{"formula": "rhombohedral ordered TiPtGe0.5Si0.5", "sg": "R3m, no. 160", "xc": "PBEsol", "E_f [eV/atom]": -0.94}
{"formula": "orthorhombic Pt-Au compound Pt3Au", "sg": "Pmmm, no. 47", "xc": "r²SCAN", "E_f [eV/atom]": 0.05}
{"formula": "tetragonal sodium aluminum selenide (NaAlSe2)", "sg": "I4/mcm, no. 140", "xc": "r2SCAN+D3(BJ)-ATM", "E_f [eV/atom]": -1.21}
{"formula": "hexagonal tantalum tungsten germanide (TaWGe)", "sg": "P-62m, no. 189", "xc": "PET-OMat-S (machine-learned potential)", "E_f [eV/atom]": -0.12}
{"formula": "orthorhombic manganese iridium oxide (Mn2IrO4)", "sg": "Cmmm, no. 65", "xc": "rSCAN", "remark": "doubtful: it includes the strain energy of another functional's geometry", "E_f [eV/atom]": -1.48}
{"formula": "cubic Hf-Rh-Cu-Al compound HfRhCuAl", "sg": "F-43m, no. 216", "xc": "optPBE-vdW", "remark": "doubtful: it includes the strain energy of another functional's geometry", "E_f [eV/atom]": -0.63}
{"formula": "Sb2CrS6", "sg": "C2/m", "xc": "r²SCAN", "remark": "doubtful: it includes the strain energy of another functional's geometry", "E_f [eV/atom]": -0.43}
{"formula": "tetragonal Ag-Cu-Al compound AgCuAl", "sg": "I4mm, no. 107", "xc": "MACE-MPA-0 (machine-learned potential)", "E_f [eV/atom]": -0.10}
{"formula": "monoclinic Ta-Ti-Sn-Pb compound Ta2Ti4SnPb", "sg": "C2, no. 5", "xc": "PBEsol", "E_f [eV/atom]": -0.14}
{"formula": "Ba4Mo2S7O", "sg": "C2/m", "xc": "r²SCAN", "E_f [eV/atom]": -1.81}
{"formula": "HfTaSe2Te2", "sg": "C2/m", "case": "sheet, 1 layer", "xc": "MS-B86bl", "remark": "doubtful: it includes the strain energy of another functional's geometry", "E_f [eV/atom]": -0.78}
{"formula": "rhombohedral barium molybdenum fluoride (BaMoF6)", "sg": "R-3m, no. 166", "xc": "PBEsol", "E_f [eV/atom]": -3.01}
{"formula": "ScAgCuIn", "sg": "F-43m", "xc": "r²SCAN", "E_f [eV/atom]": -0.32}
{"formula": "triclinic ordered ReSe0.5Te1.5", "sg": "P-1, no. 2", "xc": "r2SCAN+D3(BJ)", "E_f [eV/atom]": -0.21}
{"formula": "rocksalt yttrium monosulfide", "xc": "r2SCAN+SOC", "remark": "doubtful: it includes the strain energy of another functional's geometry", "E_f [eV/atom]": -2.31}
{"formula": "monoclinic Ag-Au compound Ag7Au2", "sg": "C2/m, no. 12", "xc": "PET-OMat-S (machine-learned potential)", "E_f [eV/atom]": -0.03}
{"formula": "monoclinic lithium barium bismuth antimonide (Li8Ba2BiSb3)", "sg": "Pm, no. 6", "xc": "PET-OMAD-S+D3(BJ) (machine-learned potential)", "E_f [eV/atom]": -0.80}
{"formula": "monoclinic Zr-V-Co-Cu compound Zr2VCo2Cu", "sg": "C2/m, no. 12", "xc": "HSE06", "E_f [eV/atom]": 0.06}
{"formula": "monoclinic Al2Ti2GeO9", "sg": "C2/m, no. 12", "xc": "LDA", "remark": "doubtful: it includes the strain energy of another functional's geometry", "E_f [eV/atom]": -2.95}
{"formula": "monoclinic W-Ag compound W5Ag2", "sg": "C2/m, no. 12", "xc": "PET-OMAD-S (machine-learned potential)", "E_f [eV/atom]": 0.32}
{"formula": "Mg2Zr2Zn", "sg": "I4/mmm", "xc": "PET-OMat-S (machine-learned potential)", "E_f [eV/atom]": -0.10}
{"formula": "Zr2MoGe2", "sg": "P4/mbm", "xc": "MACE-MPA-0 (machine-learned potential)", "E_f [eV/atom]": -0.67}
{"formula": "Ni8CuRhAl10", "sg": "I4/mmm", "xc": "r²SCAN", "E_f [eV/atom]": -0.70}
{"formula": "orthorhombic titanium niobium germanide (TiNb2Ge6)", "sg": "C222, no. 21", "xc": "r2SCAN+SOC", "remark": "doubtful: it includes the strain energy of another functional's geometry", "E_f [eV/atom]": -0.36}